* ZnSiN2 (space group R3m), +2.4% biaxial strain in the (0001) plane: PBE0@PBE theoretical smallest direct gap 2.640 eV